Calculated properties

Task: estimate the LDA result for Hg at the In position (HgIn) (site 2 of 2) in rhombohedral In2ScNaCl6 [No. 146] (sublattice concentration 1/8).
Answer: total magnetic moment per cell 1 μB and maximum spin magnetic moment on a single atom 0.597 μB

Task: estimate the PBEsol result for Hf at the Lu position (HfLu) in cubic RuLuNaH6 [No. 216] (sublattice concentration 1/4) (remark: doubtful: the moment doesn't fit the electron count, so bands are partly filled on this k-mesh).
Answer: total magnetic moment per cell 0.549 μB and maximum spin magnetic moment on a single atom 0.073 μB

Q: What does PBEsol give for N substituting for O in RaBiO2I [C2/c] (1 in 12)?
A: The total magnetic moment per cell is 1 μB and the maximum spin magnetic moment on a single atom is 0.515 μB.

Q: What does r2SCAN give for Ti at the Sc position (TiSc) (site 3 of 3) in tetragonal ordered Mg0.2Zn0.8Sc [No. 123] (sublattice concentration 1/20) (remark: doubtful)?
A: The total magnetic moment per cell is 2.032 μB.

Task: estimate the LDA+U result for a neutral O vacancy (site 2 of 4) in MnVP2O8F2 [P-1] (28-atom cell).
Answer: total magnetic moment per cell 10 μB and maximum spin magnetic moment on a single atom 3.738 μB

Task: estimate the r2SCAN result for Mo substituting for Ta in K2TaNbO6 [Cm] (1 in 4) (remark: doubtful: the moment doesn't fit the electron count, so bands are partly filled on this k-mesh).
Answer: total magnetic moment per cell 0.556 μB and maximum spin magnetic moment on a single atom 0.221 μB

Q: What does r2SCAN give for Si at the N position (SiN) (site 4 of 5) in monoclinic ordered Sc0.2Al0.8N [No. 8] (sublattice concentration 1/15)?
A: The total magnetic moment per cell is 1 μB and the maximum spin magnetic moment on a single atom is 0.273 μB.

Task: estimate the r2SCAN result for neutral interstitial Ni (Ni_i) in trigonal RhNiKCl6 [No. 149] (27-site supercell).
Answer: total magnetic moment per cell 6 μB and maximum spin magnetic moment on a single atom 1.542 μB

Task: estimate the LDA result for Ni at the Zn position (NiZn) in triclinic ZnN6 [No. 1] (sublattice concentration 1/4).
Answer: total magnetic moment per cell 2 μB and maximum spin magnetic moment on a single atom 1.369 μB

Q: What does r²SCAN+rVV10 give for the neutral Hf vacancy (VHf) in rhombohedral SnHfMg2O6 [No. 146] (40-site supercell)?
A: The total magnetic moment per cell is 4 μB and the maximum spin magnetic moment on a single atom is 0.733 μB.

Task: estimate the LDA result for Ge substituting for V (5-fold site) in LiV3O8 [P21/m] (1 in 12).
Answer: total magnetic moment per cell 0.984 μB

Task: estimate the PBEsol result for F at the O position (FO) (site 2 of 2) in a sheet of MoO2Cl2 (sublattice concentration 1/8).
Answer: total magnetic moment per cell 1 μB

Q: What does r²SCAN+rVV10 give for a neutral Cr-on-Ca antisite (CrCa) in monoclinic TaCrCa2O6 [No. 12] (40-site supercell) (remark: not the ground state)?
A: The total magnetic moment per cell is 16 μB and the maximum spin magnetic moment on a single atom is 3.285 μB.

Q: What does TASK give for a neutral Se-on-Sb antisite (SeSb) in monoclinic SbSeCl [No. 11] (24-site supercell)?
A: The total magnetic moment per cell is 0.992 μB and the maximum spin magnetic moment on a single atom is 0.293 μB.

Task: estimate the LDA result for neutral interstitial F (F_i) in trigonal ZnCd2S2Se [No. 156] (24-site supercell) (remark: doubtful).
Answer: total magnetic moment per cell 0.000 μB and maximum spin magnetic moment on a single atom 0.000 μB

Task: estimate the r2SCAN result for Er at the Sr position (ErSr) (8-fold site) in orthorhombic HfSrO3 [No. 63] (dopant: Er, 12.5%) (remark: doubtful).
Answer: total magnetic moment per cell 2.444 μB and maximum spin magnetic moment on a single atom 2.438 μB

Task: estimate the r2SCAN result for monoclinic In7TiAs5Sb3 [No. 8] (middle one of the dopant pairs).
Answer: total magnetic moment per cell 1.926 μB and maximum spin magnetic moment on a single atom 0.885 μB

Q: What does BEEF-vdW give for Hf substituting for Sr in scheelite-type SrMoO4 [I41/a] (1 in 4)?
A: The total magnetic moment per cell is 2 μB and the maximum spin magnetic moment on a single atom is 0.614 μB.

Q: What does WC give for Mo substituting for Si in Mg2SiO4 [Cmc21] (1 in 6)?
A: The total magnetic moment per cell is 0.000 μB.

Q: What does TM give for neutral interstitial Li (Li_i) in orthorhombic Y2LiNaF8 [No. 63] (24-site supercell)?
A: The total magnetic moment per cell is 1 μB and the maximum spin magnetic moment on a single atom is 0.177 μB.

Q: What does r²SCAN+rVV10 give for S at the Cl position (SCl) (site 1 of 2) in tetragonal ordered RbCl0.75Br0.25 [No. 139] (sublattice concentration 1/15)?
A: The total magnetic moment per cell is 1 μB and the maximum spin magnetic moment on a single atom is 0.856 μB.

Q: What does PBEsol give for N at the O position (NO) (site 7 of 7) in triclinic CoEu2S2Te2O14 [No. 2] (sublattice concentration 1/28)?
A: The total magnetic moment per cell is 25 μB and the maximum spin magnetic moment on a single atom is 6.245 μB.

Q: What does PBEsol+D3(BJ) give for Te at the I position (TeI) in trigonal Bi2Se2ClI [No. 156] (sublattice concentration 1/4) (remark: doubtful: the moment doesn't fit the electron count, so bands are partly filled on this k-mesh)?
A: The total magnetic moment per cell is 0.765 μB and the maximum spin magnetic moment on a single atom is 0.121 μB.

Q: What does HSE06 give for a neutral Cd vacancy (site 1 of 2) in Cd3ZnS4 [Amm2] (32-atom cell)?
A: The total magnetic moment per cell is 2 μB and the maximum spin magnetic moment on a single atom is 0.345 μB.

Task: estimate the mTASK result for Hg at the Al position (HgAl) in monoclinic AlSCl [No. 11] (sublattice concentration 1/8).
Answer: total magnetic moment per cell 0.998 μB and maximum spin magnetic moment on a single atom 0.504 μB

Q: What does r²SCAN+D3(BJ) give for Nb at the Al position (NbAl) (next to 1 N) in rhombohedral Al6C3N2 [No. 166] (sublattice concentration 1/24) (remark: doubtful: the moment doesn't fit the electron count, so bands are partly filled on this k-mesh)?
A: The total magnetic moment per cell is 1.882 μB and the maximum spin magnetic moment on a single atom is 0.654 μB.

Q: What does PBEsol+SOC give for a neutral Li interstitial in GeS2O8 [C2/m] (33-atom cell)?
A: The total magnetic moment per cell is 0.998 μB, the maximum spin magnetic moment on a single atom is 0.365 μB and the largest absolute orbital contribution to an atom's magnetic moment is 0.000 μB.

Q: What does r²SCAN+D3(BJ)-ATM give for triclinic Zr6Si2O15F [No. 1] (middle one of the dopant pairs)?
A: The total magnetic moment per cell is 0.000 μB, the maximum spin magnetic moment on a single atom is 0.420 μB and the pair association energy (negative favors association) is -0.110 eV.

Task: estimate the PBEsol result for Pd at the Cu position (PdCu) in delafossite AlCuO2 [No. 166] (sublattice concentration 1/16).
Answer: total magnetic moment per cell 1 μB and maximum spin magnetic moment on a single atom 0.264 μB

Task: estimate the PBEsol result for the neutral Cl vacancy (VCl) in tetragonal ScRbF2Cl2 [No. 123] (24-site supercell).
Answer: total magnetic moment per cell 1 μB and maximum spin magnetic moment on a single atom 0.198 μB

Q: What does PBEsol give for Sb at the Se position (SbSe) (site 2 of 2) in monoclinic MnCa5Se6 [No. 12] (sublattice concentration 1/18)?
A: The total magnetic moment per cell is 14 μB and the maximum spin magnetic moment on a single atom is 4.464 μB.

Task: estimate the optB88-vdW result for neutral interstitial H (H_i) in rhombohedral YNa2KI6 [No. 146] (30-site supercell).
Answer: total magnetic moment per cell 1 μB and maximum spin magnetic moment on a single atom 0.313 μB